rev-vdW-DF2//r2SCAN+rVV10 predicts that the reaction SiH2(g) + Cl* → SiH2Cl* (insertion in a surface bond) at a surface Ge atom next to Si on Cl-covered Si(001)-2×1 (2.36 nm² cell) (remark: not checked against measurements; a higher saddle may lie on the way; a lower path may exist) has an activation energy with respect to the adsorbed reactant of 1.08 eV and a reverse barrier of 2.25 eV.
rev-vdW-DF2//r2SCAN+rVV10 predicts that the removal of one surface atom as H2O(g) on initially pristine wurtzite ZnO(10-10) with HCl adsorbed at 4.5 nm⁻² (1.34 nm² slab cell) (remark: not checked against measurements; an upper bound) has an E_removal (easiest site found, any ligands from the surface) of 1.92 eV.
r2SCAN predicts that a Zn atom (neighbours O at 1.87 and 1.95 Å; H at 1.96 Å; nearest metal Ga at 2.54 Å; 1.85 Å from the defect) at an O vacancy holding one H (charge 0; as H on metal; the missing O was bonded to 1 Ga and 2 Zn; nearest metals Zn at 1.9 Å, Ga at 1.9 Å, Zn at 2.2 Å, Ga at 2.8 Å and Zn at 2.9 Å) in InGaZnO₄ with an amorphous structure (remark: a learned potential made the glass; the structure isn't a minimum in HSE06; this form is never the stable one in HSE06) has a s-projected atomic spin population (PAW sphere) of 0.068 electrons, an on-site p spin magnetisation within the PAW radius of 0.069 electrons and a spin-up minus spin-down d occupation in the atom's PAW sphere of 0.012 electrons.
HSE06 on r2SCAN geometries gives an O atom (bonded to 1 In and 3 Zn; 2.86 Å from the defect) at an O vacancy (charge 0; the missing O was bonded to 2 In and 2 Zn; nearest metals In at 2.0 Å, Zn at 2.0 Å, Zn at 2.1 Å, In at 2.4 Å and Zn at 3.4 Å) in a-InZnO (In:Zn = 1:2) (remark: such values missed their lab check; a learned potential made the glass; it may ionize in a larger cell; the sign means little, as η is near 1) a ¹⁷O quadrupole coupling C_Q (eQV_zz/h) of -2.08 MHz.
HSE06 predicts that cadmium substituting for gallium (Cd_Ga) in wurtzite gallium nitride (most stable geometry for each charge state) (remark: not checked against measurements) has a lowest principal value of the force dipole tensor at defect charge q = 0 (positive when it dilates the crystal) of 7.7 eV, a P2 (q = 0), elastic dipole tensor eigenvalue with P1 ≤ P2 ≤ P3 (positive for expansion) of 12.2 eV and a largest eigenvalue of the defect force-dipole tensor at charge 0 (positive when the defect expands the lattice) of 12.4 eV.
PBEsol (partly with r2SCAN force constants) + T-matrix and Boltzmann transport predicts that niobium substituting for silicon (Nb_Si) in β-silicon nitride (charge state +1, free-carrier scattering neglected, defect concentration 1 × 10²⁰ cm⁻³, directionally averaged) (remark: the same calculation in r2SCAN missed its lab check on dopants that give free carriers; the defect's scattering is probably a little low; may not be converged in the phonon mesh; this method makes the pure crystal's conductivity far too high) has a lattice thermal conductivity at 300 K with defect scattering from force-constant changes only of 95.0 W/mK.
optB88-vdW//rev-vdW-DF2 gives the Mo(110) surface reaction step N(CH₃)₂(s) + H₂O(s) → HN(CH₃)₂(s) + OH(s), with (s) denoting an adsorbed surface species (remark: not checked against measurements) a ΔE_rxn (species adsorbed separately) of -0.74 eV.
PBE0-D3(BJ)//ωB97X-D3(BJ) gives the gas-phase dissociative electron attachment e⁻ + BCl3(PMe3) → BCl3⁻ + PMe3 (remark: not checked against measurements) a thermochemical reaction threshold ΔE(0 K) of 0.82 eV.
PBE0-D3(BJ)//ωB97X-D3(BJ) predicts that the electron-impact fragmentation of TiFCl gas into the cation TiCl⁺ and the atomic anion F⁻ (remark: not checked against measurements) has a thermochemical reaction threshold ΔE(0 K) of 10.07 eV.
transition-state theory on r2SCAN+rVV10 predicts that the reaction SiH3CH3(g) → SiH3* + CH3* (dissociative adsorption) at neighbouring atoms of two dimers in one row (bare Si and bare Si) on otherwise H-covered Si(001) with a (2×1) reconstruction (in-plane supercell area 2.36 nm²) (remark: this method missed its lab check on barriers) has a log10 of the surface reaction rate constant in s⁻¹, starting from the adsorbed state, at 800 °C of 7.1.
r2SCAN gives a free-standing 0.59 nm thick (001) film of niobium arsenide (NbAs) (space group I4₁md) (4 atomic layers thick, inequivalent surfaces, Nb-terminated top covered by an ordered chlorine overlayer at 8.3 atoms nm⁻², T = 300 K, current ∥ the more conductive in-plane ⟨100⟩ axis) (remark: not checked against measurements) a conductance per unit width in the ballistic limit (Fermi energy shifted by -0.2 eV) of 6.11 G₀/nm, a conductance per unit width in the ballistic limit (Fermi energy shifted by -0.1 eV) of 5.82 G₀/nm, a conductance per unit width in the ballistic limit (Fermi energy shifted by +0.1 eV) of 5.48 G₀/nm and a conductance per unit width in the ballistic limit (Fermi energy shifted by +0.2 eV) of 4.42 G₀/nm.
transition-state theory on r2SCAN+rVV10 gives one He atom in amorphous-phase Al₃O₃N (in one cell's bottleneck window, ringed by 5 Al, 1 N and 4 O, centered 0.96 Å from the nearest glass atom before guest insertion, minimum He–Al separation 2.10 Å) (remark: not checked against measurements; a learned potential made the glass; bonds of the glass change; uncertain by an order of magnitude or more; a real film may be far more permeable) a log₁₀ gas permeability in mol·m/(m²·s·Pa), that cell, dilute limit, 25 °C of -38.5, a log₁₀ gas permeability in mol·m/(m²·s·Pa), that cell, dilute limit, 200 °C of -29.2 and a log₁₀ gas permeability in mol·m/(m²·s·Pa), that cell, dilute limit, 400 °C of -24.5.